First-principles data

When MnCo2InC in No. 123 is calculated with r²SCAN, the average Bader charge of Mn is 0.69 e, the average Bader charge of Co is 0.26 e, the average Bader charge of In is 0.19 e and the average Bader charge of C is -1.40 e.

We ran r²SCAN on HfZr3Sn2C2 in No. 156 and found that its average Bader charge of Hf is 1.67 e, its average Bader charge of Zr is 1.60 e, its average Bader charge of Sn is -1.00 e and its average Bader charge of C is -2.23 e.

When Rb3TcN3 in No. 14 is calculated with r²SCAN, the average Bader charge of Rb is 0.79 e, the average Bader charge of Tc is 1.65 e and the average Bader charge of N is -1.34 e.

When Ti5Al11 in No. 99 is calculated with r²SCAN, the average Bader charge of Ti is 0.83 e and the average Bader charge of Al is -0.38 e.

When Cs3EuSb2O6 in P-3m1 is calculated with r²SCAN, the average Bader charge of Cs is 0.82 e, the average Bader charge of Eu is 2.12 e, the average Bader charge of Sb is 1.71 e and the average Bader charge of O is -1.33 e.

We ran r²SCAN on LaCoAl in P21/c and found that its average Bader charge of La is 1.15 e, its average Bader charge of Co is -2.13 e and its average Bader charge of Al is 0.98 e.

When RbY3F10 in No. 225 is calculated with r²SCAN, the average Bader charge of Rb is 0.92 e, the average Bader charge of Y is 2.41 e and the average Bader charge of F is -0.82 e.

We ran r²SCAN+rVV10 on C15H12BrN3O in No. 2 and found that its average Bader charge of C is 0.13 e, its average Bader charge of H is 0.07 e, its average Bader charge of O is -1.18 e, its average Bader charge of N is -0.53 e and its average Bader charge of Br is -0.08 e.

When Mg3PtIn in Pmmn is calculated with r²SCAN, the average Bader charge of Mg is 1.51 e, the average Bader charge of Pt is -3.18 e and the average Bader charge of In is -1.35 e.

When Ra2Cu2PuS5 in No. 12 is calculated with r²SCAN+rVV10, the average Bader charge of Ra is 1.51 e, the average Bader charge of Cu is 0.48 e, the average Bader charge of Pu is 1.87 e and the average Bader charge of S is -1.17 e.

We ran r²SCAN on CsSnPO4 in No. 62 and found that its average Bader charge of Cs is 0.90 e, its average Bader charge of Sn is 1.43 e, its average Bader charge of P is 3.84 e and its average Bader charge of O is -1.54 e.

We ran r²SCAN+U on CaZn2MnF8 in No. 82 and found that its average Bader charge of Ca is 1.70 e, its average Bader charge of Zn is 1.50 e, its average Bader charge of Mn is 1.69 e and its average Bader charge of F is -0.80 e.

When Tl2PdI2Br4 in No. 12 is calculated with r²SCAN+rVV10, the average Bader charge of Tl is 0.70 e, the average Bader charge of Pd is 0.55 e, the average Bader charge of I is -0.18 e and the average Bader charge of Br is -0.40 e.

We ran r²SCAN+rVV10 on Sr2CaSnN in No. 123 and found that its average Bader charge of Sr is 1.33 e, its average Bader charge of Ca is 1.37 e, its average Bader charge of Sn is -2.05 e and its average Bader charge of N is -1.98 e.

When Zr2Ru5Si3 in No. 36 is calculated with r²SCAN, the average Bader charge of Zr is 1.67 e, the average Bader charge of Ru is -0.86 e and the average Bader charge of Si is 0.33 e.

When SrInSn in P-6m2 is calculated with r²SCAN, the average Bader charge of Sr is 1.38 e, the average Bader charge of In is -0.49 e and the average Bader charge of Sn is -0.89 e.

When V6O11F in C2 is calculated with r²SCAN+U, the average Bader charge of V is 2.20 e, the average Bader charge of O is -1.13 e and the average Bader charge of F is -0.77 e.

When LaCr4N4 in No. 87 is calculated with r²SCAN, the average Bader charge of La is 1.74 e, the average Bader charge of Cr is 1.16 e and the average Bader charge of N is -1.59 e.

When BaRhSn in C2/m is calculated with r²SCAN, the average Bader charge of Ba is 1.22 e, the average Bader charge of Rh is -0.93 e and the average Bader charge of Sn is -0.29 e.

When La2NICl2 in No. 12 is calculated with r²SCAN+rVV10, the average Bader charge of La is 1.93 e, the average Bader charge of N is -1.71 e, the average Bader charge of I is -0.66 e and the average Bader charge of Cl is -0.75 e.

We ran r²SCAN on CaRu2GeAs in No. 107 and found that its average Bader charge of Ca is 1.43 e, its average Bader charge of Ru is -0.45 e, its average Bader charge of Ge is -0.08 e and its average Bader charge of As is -0.45 e.

We ran r²SCAN on CoRh5Zn4 in No. 123 and found that its average Bader charge of Co is 0.50 e, its average Bader charge of Rh is -0.46 e and its average Bader charge of Zn is 0.45 e.

We ran r²SCAN on RbTlF2 in Pmc21 and found that its average Bader charge of Rb is 0.88 e, its average Bader charge of Tl is 0.80 e and its average Bader charge of F is -0.84 e.

When Ta2Nb4Ga3C3 in No. 15 is calculated with r²SCAN, the average Bader charge of Ta is 1.36 e, the average Bader charge of Nb is 1.27 e, the average Bader charge of Ga is -0.68 e and the average Bader charge of C is -1.92 e.

We ran r²SCAN+rVV10 on Bi2SnS4 in No. 12 and found that its average Bader charge of Bi is 1.34 e, its average Bader charge of Sn is 1.14 e and its average Bader charge of S is -0.95 e.

When ferberite (iron tungstate) in No. 13 is calculated with r²SCAN+U, the average Bader charge of Fe is 1.57 e, the average Bader charge of W is 3.17 e and the average Bader charge of O is -1.18 e.

When C12H28O4P2S4 in P-1 is calculated with r²SCAN+rVV10, the average Bader charge of C is 0.13 e, the average Bader charge of H is 0.03 e, the average Bader charge of P is 2.97 e, the average Bader charge of O is -1.35 e and the average Bader charge of S is -0.73 e.

We ran r²SCAN on Sc2NiIrGa4 in No. 38 and found that its average Bader charge of Sc is 1.60 e, its average Bader charge of Ni is -0.91 e, its average Bader charge of Ir is -1.77 e and its average Bader charge of Ga is -0.13 e.

We ran r²SCAN on Zn3GaAl in C2/m and found that its average Bader charge of Zn is -0.15 e, its average Bader charge of Ga is -0.05 e and its average Bader charge of Al is 0.51 e.

When YNi2B2 in No. 15 is calculated with r²SCAN, the average Bader charge of Y is 1.77 e, the average Bader charge of Ni is -0.33 e and the average Bader charge of B is -0.55 e.

We ran r²SCAN on Y8CP3S4 in No. 166 and found that its average Bader charge of Y is 1.82 e, its average Bader charge of C is -2.34 e, its average Bader charge of P is -1.99 e and its average Bader charge of S is -1.56 e.

When Ca2AgBiS4 in No. 42 is calculated with r²SCAN, the average Bader charge of Ag is 0.45 e, the average Bader charge of Ca is 1.53 e, the average Bader charge of Bi is 1.32 e and the average Bader charge of S is -1.21 e.